Calculated properties

orthorhombic Fe5Ni3 (C222), +2% biaxial strain in the (001) plane, other dimensions held | DFT-PBEsol | electronic density of states near the Fermi level (within about 0.2 eV) 0.872 states/eV per atom | spin polarisation near the Fermi level -56.00 % | max. atomic spin moment ms 2.605 Bohr magnetons | E_strained − E_unstrained 11.86 meV per atom | mean in-plane normal stress in the tension-positive convention 8.678 GPa
hexagonal WHfSe2Te2 (P-6m2), +1% uniaxial strain along [11-20] | r2SCAN+D3(BJ) | electronic density of states near the Fermi level (within about 0.2 eV) 0.257 states/eV per atom | E_strained − E_unstrained 0.721 meV per atom | uniaxial stress (tension positive) 0.823 GPa
hexagonal Co2NiCu (P-6m2) | DFT (LDA) | electronic density of states near the Fermi level (within about 0.2 eV) 0.962 states/eV per atom | average band velocity magnitude at EF 3.085 10⁵ m/s | spin polarisation near the Fermi level -66.45 % | max. atomic spin moment ms 1.717 Bohr magnetons
TaW2MoN4 (P3m1) | DFT-PBEsol | electronic density of states near the Fermi level (within about 0.2 eV) 0.710 states/eV per atom